Calculated properties

## trigonal Ta2C (tantalum hemicarbide) in P-3m1, V_Ta–B complex, B coordinated by 1 C and 4 Ta
r²SCAN results
remark: not checked against measurements
E_b of interstitial B to the vacancy (no ZPE, E_b > 0 for attraction): 1.39 eV
E_bind(B_i–vacancy) incl. ZPE (attraction positive): 1.43 eV

## WN in Pm-3m, B trapped at a vacancy of N, B next to 6 W
r²SCAN results
remark: not checked against measurements; a site further from the vacancy may bind it more
E_b of interstitial B to the vacancy (no ZPE, E_b > 0 for attraction): -0.04 eV
E_bind(B_i–vacancy) incl. ZPE (attraction positive): -0.04 eV